| compound | symmetry | functional | remark | energy of mixing from InP and InN in the F-43m structure [meV/atom] |
|---|---|---|---|---|
| In4N3P | P-43m | WC | doubtful: it includes the strain energy of another functional's geometry | 122.2 |
| In4NP3 | P-43m | PET-OMat-S (machine-learned potential) | - | 86.87 |